Computed values

Within SevenNet-l3i5 (machine-learned potential), Sr<sub>3</sub>Cu<sub>2</sub>Zn<sub>2</sub>As<sub>4</sub> [P-3m1] (-1.2% isotropic strain within the (0001) plane) is found to have a V/N of 22.6 Å3/atom.

wurtzite MgTe [P63mc] (+1.8% shear strain between [1-100] and [11-20]) was studied in DFT-LDA, where its effective mass of electrons equals 0.15 m_e.

delafossite CuGaO<sub>2</sub> (ε_[11-20] = +1.5%, uniaxial) was studied in AM05 (remark: doubtful), where its hole conductivity effective mass (directional harmonic mean) equals 1.104 m_e.

MnFe<sub>2</sub>Si [Fm-3m] (+1% isotropic strain within the (001) plane) was studied in DFT-LDA, where its DOS within ~0.2 eV of E<sub>F</sub> equals 0.958 states/eV per atom, its avg. Fermi velocity v<sub>F</sub> equals 1.391 10⁵ m/s, its spin polarisation in the vicinity of the Fermi level equals 94.84 %, its largest local spin magnetic moment μ<sub>spin</sub> equals 2.306 μ_B, its spin-orbit-induced magnetic anisotropy energy (positive for an easy axis) equals -0.007 meV/atom and its magnetocrystalline anisotropy constant K (K > 0 for an easy axis) equals -0.117 MJ/m³.